{"compound": "amorphous oxide with a metal composition of In:Ga:Zn = 10:1:1", "system": "metal atom (of those within 4 Å) whose 1s level changes most at an O vacancy (charge +2)", "method": "r2SCAN", "remark": "such values missed their lab check, which had only other elements; a learned potential made the glass; some sites aren't minima in HSE06; some sites include a lasting rearrangement of the glass", "unsigned ¹¹⁵In QCC (C_Q), avg. of 26 In sites [MHz]": 271, "¹¹⁵In nuclear quadrupole coupling constant C_Q (absolute value, minimum over 26 indium sites) [MHz]": 63, "max abs(C_Q) for ¹¹⁵In over 26 sites where that atom is In [MHz]": 549, "1σ spread in the magnitude of C_Q(¹¹⁵In) across 26 In sites [MHz]": 114, "mean absolute ¹¹⁵In NQCC (C_Q) for the 5 sites with 4 O in the first coordination shell [MHz]": 391, "mean absolute ¹¹⁵In NQCC (C_Q) for the 19 sites with 5 O in the first coordination shell [MHz]": 254}
{"compound": "molybdenum silicide (MoSi₂)", "space_group": "I4/mmm", "system": "substitutional zirconium impurity at the silicon site", "method": "PBEsol on r²SCAN geometries", "remark": "not checked against measurements; may not be converged with the cell's size", "solution energy of Zr relative to bulk Zr and bulk Si [eV]": 2.20}
{"compound": "Al₄Sb₃As", "space_group": "P4̄3m", "system": "substitutional niobium impurity at the aluminum site, alloy with an ordered atomic arrangement", "method": "DD-RSH-CAM", "remark": "spin-orbit coupling matters here, and is left out; less sure for a partly filled d or f shell; a charge may not be stable", "(−1/0) acceptor level above the valence band [eV]": 1.40, "(−1/0) acceptor level below the conduction band [eV]": 0.07}
{"compound": "amorphous In-Ga-Zn oxide (In:Ga:Zn = 4:2:3)", "system": "Ga atom (bonded to 4 O; 3.21 Å from the defect) at an O vacancy holding one H (charge -1; as H on metal; the missing O was bonded to 1 In, 1 Ga and 2 Zn; nearest metals Ga at 1.7 Å, Zn at 1.9 Å, Zn at 1.9 Å, In at 2.6 Å and Ga at 3.2 Å)", "method": "r2SCAN", "remark": "not checked against measurements; a learned potential made the glass; metals trap two of the electrons, and in HSE06 such forms are almost never as stable as charge +1; without the cell's charged background, about 0.2 eV higher per unit of positive charge; with the core hole its sign may differ", "initial-state ΔBE(Ga 1s) vs. the Ga mean in the defect-free film [eV]": 0.11, "initial-state Ga 1s core-level binding energy shift relative to the same atom in the defect-free structure [eV]": -0.15}
{"compound": "O interstitial defect in the vicinity of the monoclinic HfO₂(001)/a-SiO₂ interface", "system": "5.4 Å into the amorphous SiO2 from interface 2, bonded to 2 Si at charge 0, bonded to 2 Si at charge -2, Fermi level at the VBM of monoclinic HfO2, against O2 molecules", "method": "HISS", "remark": "one site in one model; the defect moves or rebonds away from this site; not checked against measurements", "defect formation energy in charge state 0 [eV]": 1.95, "defect formation energy in charge state -1 [eV]": 5.43}
{"compound": "amorphous HfO2 on amorphous InGaZn4O7", "system": "O atom (bonded to 1 H at 0.97 Å and 2 Hf at 2.24 to 2.31 Å; bonded to the added H; 0.3 Å into the amorphous HfO2 from the interface) at an O vacancy with added 2 H (charge +4; 0.5 Å into the amorphous InGaZn4O7 from the interface) in a stack", "method": "r²SCAN ΔSCF on HSE06 geometries", "remark": "atoms' shifts narrowly missed their lab check; one small model of the interface; includes a wider rearrangement of the stack; an unsure alignment; atoms move off their sites; the passivant doesn't stay bonded at the defect; the defect has rebonded away from its first site", "E_B(O 1s, with defect) − E_B(O 1s, same atom without defect) [eV]": 2.20}
{"compound": "fluorinated (1̄11) facet of m-HfO₂ (θ_F = 18.3 nm⁻²)", "system": "C atom (bonded to 2 O and C) of intact adsorbed CF3COOH, coverage 0.76 × 10¹⁴ cm⁻²", "method": "PBEsol ΔSCF on r²SCAN+rVV10 geometries", "remark": "not checked against measurements; the surface is metastable, as it has a lower form; a bond of the surface opens; less sure, as electrons probably drifted into a level that the hole pulls down", "C 1s CLS vs. the C site with 2 O and one C as bonded neighbors in gas-phase CF₃COOH [eV]": 0.19}
{"compound": "Al(C2H5)3 adsorbed on Al-terminated θ-CuAl2(001) precovered with 3.3 (Cp) per nm²", "system": "1.83 nm² cell", "method": "optB88-vdW//rev-vdW-DF2", "remark": "the same calculation in rev-vdW-DF2 missed its lab check on clean surfaces", "E_ads (negative if bound) [eV]": -1.25}